{"compound": "Pb4Ta2O9", "space_group": "P63/m", "method": "MACE-MPA-0 (machine-learned potential)", "cell volume per atom [Å^3/atom]": 17}